[r²SCAN + transition-state theory with r²SCAN vibrations] LaSi₂ (space group #141), 0.2 at.% excess Si (remark: this method missed its lab check on diffusion in compounds; leaves out a mechanism that could be faster; a lower path may exist): local Arrhenius slope −kB ∂ln D/∂(1/T) at 300 °C for net-transport, non-tracer D of Si within the basal plane = 1.73 eV, log10 of the mass-transport (not tracer) diffusion coefficient of Si in cm²/s at 100 °C in the basal plane = -24.4, log10 of the mass-transport (not tracer) diffusion coefficient of Si in cm²/s at 300 °C in the basal plane = -16.2, log10 of the mass-transport (not tracer) diffusion coefficient of Si in cm²/s at 400 °C in the basal plane = -14.0, frequency factor D0 for net silicon transport perpendicular to the c axis (not tracer diffusion) = 0.1 cm²/s, activation volume for net-transport (non-tracer) diffusion of Si in the basal plane = 0.96 atomic volumes
[r²SCAN + transition-state theory with r²SCAN vibrations] ZrSi₂ (space group #63), stoichiometric crystal (remark: this method missed its lab check on diffusion in compounds; a lower path may exist): local Arrhenius slope at 300 °C, as an activation energy, of the net-transport (not tracer) diffusivity of Si in the a direction = 2.47 eV, log₁₀ of the a-axis Si diffusivity for net mass transport (not the tracer diffusivity) in cm²/s at 100 °C = -34.1, log₁₀ of the a-axis Si diffusivity for net mass transport (not the tracer diffusivity) in cm²/s at 300 °C = -22.5, log₁₀ of the a-axis Si diffusivity for net mass transport (not the tracer diffusivity) in cm²/s at 400 °C = -19.2, Arrhenius prefactor of the a-axis net-transport (non-tracer) diffusivity of Si = 0.2 cm²/s, ΔV* for Si diffusion ∥ a (net transport, not tracer) = 0.88 atomic volumes
[PBEsol + transition-state theory with r²SCAN vibrations] ZrSi (space group #63), 0.2 at.% excess Zr (remark: the same calculation in r2SCAN missed its lab check on diffusion in compounds; a lower path may exist): Ea of the net-transport (non-tracer) diffusivity of Si along b at 300 °C = 4.49 eV, base-10 logarithm of the net-transport diffusion coefficient of silicon along [010], as distinct from its tracer value, in cm²/s at 100 °C = -62.7, base-10 logarithm of the net-transport diffusion coefficient of silicon along [010], as distinct from its tracer value, in cm²/s at 300 °C = -41.5, base-10 logarithm of the net-transport diffusion coefficient of silicon along [010], as distinct from its tracer value, in cm²/s at 400 °C = -35.6
[PBEsol + transition-state theory with r²SCAN vibrations] W5Si3 (space group I4/mcm), 0.2 at.% excess W (remark: the same calculation in r2SCAN missed its lab check on diffusion in compounds; leaves out a mechanism that could be faster; a lower path may exist): activation energy for net-transport (non-tracer) diffusion of Si along the c axis at 300 °C = 1.67 eV, log₁₀ of the c-axis Si diffusivity for net mass transport (not the tracer diffusivity) in cm²/s at 100 °C = -26.6, log₁₀ of the c-axis Si diffusivity for net mass transport (not the tracer diffusivity) in cm²/s at 300 °C = -18.7, log₁₀ of the c-axis Si diffusivity for net mass transport (not the tracer diffusivity) in cm²/s at 400 °C = -16.6
[PBEsol + transition-state theory with r²SCAN vibrations] Zr₂Si (space group #140), 0.2 at.% excess Si (remark: the same calculation in r2SCAN missed its lab check on diffusion in compounds; a lower path may exist): local Arrhenius slope −kB ∂ln D/∂(1/T) at 300 °C for net-transport, non-tracer D of Si within the basal plane = 3.66 eV, log10 of the mass-transport (not tracer) diffusion coefficient of Si in cm²/s at 100 °C in the basal plane = -51.2, log10 of the mass-transport (not tracer) diffusion coefficient of Si in cm²/s at 300 °C in the basal plane = -34.0, log10 of the mass-transport (not tracer) diffusion coefficient of Si in cm²/s at 400 °C in the basal plane = -29.2
[r²SCAN + transition-state theory with r²SCAN vibrations] Rh2Si (space group Pnma), 0.2 at.% excess Si (remark: this method missed its lab check on diffusion in compounds; a lower path may exist): local Arrhenius slope at 300 °C, as an activation energy, of the net-transport (not tracer) diffusivity of Si in the a direction = 1.57 eV, log₁₀ of the a-axis Si diffusivity for net mass transport (not the tracer diffusivity) in cm²/s at 100 °C = -26.5, log₁₀ of the a-axis Si diffusivity for net mass transport (not the tracer diffusivity) in cm²/s at 300 °C = -19.0, log₁₀ of the a-axis Si diffusivity for net mass transport (not the tracer diffusivity) in cm²/s at 400 °C = -16.9, Arrhenius prefactor of the a-axis net-transport (non-tracer) diffusivity of Si = 7e-06 cm²/s, ΔV* for Si diffusion ∥ a (net transport, not tracer) = 0.84 atomic volumes
[RPBE + transition-state theory with r²SCAN vibrations] IrSi (space group #62), 0.2 at.% excess Si (remark: the same calculation in r2SCAN missed its lab check on diffusion in compounds; the perfect crystal would probably distort at 0 K; a lower path may exist; the crystal distorts easily, so it may depend on the cell; may not be converged with the cell's size): local Arrhenius slope at 300 °C, as an activation energy, of the net-transport (not tracer) diffusivity of Si in the a direction = 2.47 eV, log₁₀ of the a-axis Si diffusivity for net mass transport (not the tracer diffusivity) in cm²/s at 100 °C = -35.3, log₁₀ of the a-axis Si diffusivity for net mass transport (not the tracer diffusivity) in cm²/s at 300 °C = -23.6, log₁₀ of the a-axis Si diffusivity for net mass transport (not the tracer diffusivity) in cm²/s at 400 °C = -20.4
[PBEsol + transition-state theory with r²SCAN vibrations] CaSi (space group #63), 0.2 at.% excess Si (remark: the same calculation in r2SCAN missed its lab check on diffusion in compounds; a lower path may exist): local Arrhenius slope at 300 °C, as an activation energy, of the net-transport (not tracer) diffusivity of Si in the a direction = 1.48 eV, log₁₀ of the a-axis Si diffusivity for net mass transport (not the tracer diffusivity) in cm²/s at 100 °C = -24.3, log₁₀ of the a-axis Si diffusivity for net mass transport (not the tracer diffusivity) in cm²/s at 300 °C = -17.8, log₁₀ of the a-axis Si diffusivity for net mass transport (not the tracer diffusivity) in cm²/s at 400 °C = -15.7